{"compound": "Sb diffusion in bulk fcc Cu", "method": "PBEsol", "remark": "the same calculation in r2SCAN missed its lab check", "relative stability of substitutional Sb (energy above the lowest-energy Sb state there) [eV]": 0.00, "energy of substitutional Sb paired with an Cu-site vacancy, relative to the lowest-energy Sb state there [eV]": 0.84}